Simulation summary

| Compound | System | Functional | Remark | Result |
|---|---|---|---|---|
| rock-salt CaO with 4 Be for Ca in 16 formula units | one quasi-random cell, stress-free | GGA-PBEsol | not checked against measurements | energy with respect to 0.75 rock-salt CaO + 0.25 wurtzite BeO 286.3 meV per formula unit |
| gaseous acnac | name: the neutral radical of the 4-methylamino-3-penten-2-onato ligand | G0W0@ωB97X-D3(BJ)//ωB97X-D3(BJ) | not checked against measurements | binding energy of occupied level 7, counted from the highest, with levels of like energy grouped 11.8 eV; binding energy of occupied level 8, counted from the highest, with levels of like energy grouped 12.7 eV; binding energy of occupied level 9, counted from the highest, with levels of like energy grouped 13.2 eV; binding energy of occupied level 10, counted from the highest, with levels of like energy grouped 13.8 eV; binding energy of occupied level 11, counted from the highest, with levels of like energy grouped 14.2 eV; binding energy of occupied level 12, counted from the highest, with levels of like energy grouped 14.3 eV |
| gas-phase dissociative ionization e⁻ + TeMe(OSiMe3) → TeMe + OSiMe3⁺ (rearranged) + 2 e⁻ | - | CCSD(T)//ωB97X-D3(BJ) | not checked against measurements | thermochemical threshold Eth(0 K) 8.87 eV |
| protolytic ligand substitution of Al(CH3)2Cl(g) with (CH3)2NNH2(g) that produces Al(CH3N(CH3)NH)(CH3)Cl(g) and releases CH4(g) | - | PW6B95-D3(BJ)//ωB97X-D3(BJ) | - | ΔrH(298 K) -114.3 kJ mol⁻¹ |
| amorphous gallium zinc oxide with an atomic Ga:Zn ratio of 2:1 | metal with a share of the trapped electrons at an O vacancy holding one H (charge -1; with two electrons trapped on metals) | r2SCAN ΔSCF | not checked against measurements; a learned potential made the glass; without the cell's charged background, about 0.2 eV higher per unit of positive charge; some sites may ionize in a larger cell; some sites include a lasting rearrangement of the glass | Ga 2p BE shift vs. the defect-free film's Ga mean (average of 40 Ga sites) -0.58 eV; Ga 2p XPS binding-energy shift from the element's average in the defect-free film (lowest of 40 sites occupied by Ga) -1.08 eV; Ga 2p core-level binding energy shift relative to the Ga average in the defect-free film (maximum over 40 sites where the atom is Ga) -0.19 eV; average Ga 2p BE shift for the 3 sites with 2 O and 1 H nearest neighbors (vs. the Ga mean in the defect-free film) -0.38 eV; mean Ga 2p core-level binding-energy shift over the 32 sites bonded to 3 O (relative to the Ga mean in the defect-free film) -0.61 eV; average Ga 2p BE shift for the 3 sites with 3 O and 1 H nearest neighbors (vs. the Ga mean in the defect-free film) -0.41 eV |
| amorphous In-Ga oxide (In:Ga = 1:2) | O atom (bonded to 3 Ga; 3.95 Å from the defect) at an O vacancy (charge +2; the missing O was bonded to 2 In and 1 Ga; nearest metals In at 1.6 Å, Ga at 2.6 Å, In at 2.6 Å, Ga at 3.1 Å and Ga at 3.6 Å) | HSE06 on r2SCAN geometries | such values missed their lab check; a learned potential made the glass; includes a lasting rearrangement of the glass | nuclear quadrupole coupling constant C_Q of ¹⁷O 5.70 MHz |
| amorphous In-Ga oxide (In:Ga = 2:1) | O atom (of a hydroxyl; neighbours Ga at 1.89 Å (which has 4 O), In at 2.33 Å (6 O), In at 2.35 Å (6 O); H at 1.003 Å; 1.0 Å from the defect) at interstitial H (charge +1; as a hydroxyl; nearest metals Ga at 2.3 Å, In at 2.4 Å, Ga at 2.6 Å, In at 3.0 Å and In at 3.4 Å) | HSE06 on r2SCAN geometries | such values missed their lab check; a learned potential made the glass; the sign means little, as η is near 1 | nuclear quadrupole coupling constant C_Q of ¹⁷O -4.56 MHz; ηQ 0.95 |
| amorphous Ga-Zn oxide (Ga:Zn = 1:2) | H atom (neighbours Zn at 1.60 Å (which has 3 O), Zn at 1.67 Å (3 O); nearest O at 2.58 and 2.85 Å) at interstitial H (charge -1; as H on metal; nearest metals Zn at 1.6 Å, Zn at 1.7 Å, Ga at 2.7 Å, Zn at 3.0 Å and Ga at 3.5 Å) | r²SCAN | such values missed their lab check, which had only other elements; a learned potential made the glass; usually not the lowest form at this charge; includes a lasting rearrangement of the glass | nuclear quadrupole coupling constant C_Q of ²H 0.067 MHz; ηQ 0.59 |